Simulation summary

Compound  Symmetry  Case  Method  Remark  Result
Hf3Ti2C2N3  R-3m  neutral N vacancy (next to 6 Hf), 40-atom cell  r2SCAN  -  DOS near EF (about ±0.4 eV) 0.294 states/eV per atom
NiPd3Se6  R3  S substituting for Se (SSe) (site 1 of 2), 1 in every 24 substituted  mBEEF  doubtful  DOS near EF (about ±0.4 eV) 0.472 states/eV per atom
AgAl3Ti2  R-3m  Sn substituting for Al (SnAl), 1 in every 12 substituted  HSE06  -  DOS near EF (about ±0.4 eV) 0.354 states/eV per atom; spin polarization near the Fermi level -33.64 %; net spin magnetisation per cell 6.572 Bohr magnetons; maximum atom-resolved spin moment 1.089 Bohr magnetons
In3Mg3PdRh2  P-62m  neutral Mg antisite on the In site (MgIn), 27-site supercell  LDA  -  DOS near EF (about ±0.4 eV) 0.445 states/eV per atom
In2SnGeTe4  P2/m  -  HSE06  -  DOS near EF (about ±0.4 eV) 0.339 states/eV per atom; G_Hill 16.99 GPa; E_VRH 45.43 GPa; Hill-averaged Poisson ratio 0.337
AgIn3Ti12  P4/mmm  neutral In-site vacancy (VIn) (site 1 of 2), 32-site supercell  r2SCAN  -  DOS near EF (about ±0.4 eV) 1.340 states/eV per atom
CuMg2Sc2  I4/mmm  -  PBEsol  doubtful: the average over energy may be far from the value at the Fermi level itself, and can even change the other way  DOS near EF (about ±0.4 eV) 0.928 states/eV per atom
La2MgZn  P4/mmm  Zr substituting for La (ZrLa), 1 in every 16 substituted  HSE06  -  DOS near EF (about ±0.4 eV) 0.756 states/eV per atom
AgCa4Cd3  Im-3m  -  MS-B86bl  -  DOS near EF (about ±0.4 eV) 0.672 states/eV per atom
Ba3Fe2O9Sn  P4/mmm  neutral Ba-site vacancy (VBa) (site 2 of 2), 30-site supercell  r2SCAN  -  DOS near EF (about ±0.4 eV) 0.275 states/eV per atom; spin polarization near the Fermi level -21.55 %; maximum atom-resolved spin moment 3.180 Bohr magnetons
Zr4GaSnN2  P-6m2  neutral Sn vacancy, 32-atom cell  mBEEF  -  DOS near EF (about ±0.4 eV) 0.436 states/eV per atom
BaInO3  Pm-3m  -  optPBE-vdW  -  DOS near EF (about ±0.4 eV) 0.915 states/eV per atom
Ti2O3  Immm  -  r2SCAN  -  DOS near EF (about ±0.4 eV) 0.500 states/eV per atom
CaGa6Pt4  P-6m2  Pd substituting for Pt (PdPt) (10-fold site), 1 in every 12 substituted  r2SCAN  -  DOS near EF (about ±0.4 eV) 0.352 states/eV per atom
C4Hf8N3  C2/m  -  HSE06  -  DOS near EF (about ±0.4 eV) 0.199 states/eV per atom
N5Ti2W3  P-6m2  neutral N-site vacancy (VN) (site 3 of 3), 40-site supercell  PBEsol  -  DOS near EF (about ±0.4 eV) 0.361 states/eV per atom
CoGe2RuSr  I-4m2  Pt substituting for Co (PtCo), 1 in every 5 substituted  AM05  -  DOS near EF (about ±0.4 eV) 0.483 states/eV per atom
AgNiSr3  P-1  neutral interstitial B atom (B_i), 30-site supercell  r2SCAN  -  DOS near EF (about ±0.4 eV) 0.756 states/eV per atom
Au3Cu  P6_3/mmc  -  PBEsol  -  DOS near EF (about ±0.4 eV) 0.284 states/eV per atom; mixing energy relative to Cu and Au in the P63/mmc structure -30.77 meV per atom
Be3Nb  R-3m  -  r2SCAN-L  -  DOS near EF (about ±0.4 eV) 0.306 states/eV per atom
CaHfIr  P4/nmm  -  PBEsol  -  DOS near EF (about ±0.4 eV) 0.888 states/eV per atom
CsF6HgRb  P3m1  neutral interstitial Li atom (Li_i), 27-site supercell  r2SCAN  -  DOS near EF (about ±0.4 eV) 0.583 states/eV per atom
Hf3Zr3Ti2N8  Cm  neutral N interstitial, 48-atom cell  PBEsol  -  DOS near EF (about ±0.4 eV) 0.330 states/eV per atom
W3CoB3  Cmcm  neutral Co vacancy, 42-atom cell  BEEF-vdW  -  DOS near EF (about ±0.4 eV) 0.386 states/eV per atom
Ga2Hf5Sb  Fmmm  neutral Sb antisite on the Ga site (SbGa), 32-site supercell  HSE06  -  DOS near EF (about ±0.4 eV) 0.695 states/eV per atom
SeTa3Te7W  Cm  -  rev-vdW-DF2  doubtful: the cell's symmetry or starting geometry may have kept it from a lower structure  DOS near EF (about ±0.4 eV) 0.603 states/eV per atom
GdCo9Si2  I41/amd  Fe substituting for Co (12-fold site), 1 in 18  PBEsol  -  DOS near EF (about ±0.4 eV) 1.167 states/eV per atom; spin polarization near the Fermi level -38.58 %; net spin magnetisation per cell 33.17 Bohr magnetons; maximum atom-resolved spin moment 6.852 Bohr magnetons
AuMgSb  I-4m2  -2% biaxial strain in the (001) plane  vdW-DF  doubtful: it relaxed to a cell whose proportions differ from the given one's by over 8%  DOS near EF (about ±0.4 eV) 0.188 states/eV per atom
CaNPt  P4_2/mmc  -  OFR2  -  DOS near EF (about ±0.4 eV) 0.301 states/eV per atom
Al4Cu2IrNi  Cmm2  neutral Ir antisite on the Ni site (IrNi), 32-site supercell  LDA  -  DOS near EF (about ±0.4 eV) 0.245 states/eV per atom
HfPdSb  Pnma  Bi substituting for Sb (BiSb), 1 in every 8 substituted  LDA  -  DOS near EF (about ±0.4 eV) 0.433 states/eV per atom
Ca2La2Ru  P4/mmm  neutral interstitial C atom (C_i), 30-site supercell  SOGGA  -  DOS near EF (about ±0.4 eV) 0.909 states/eV per atom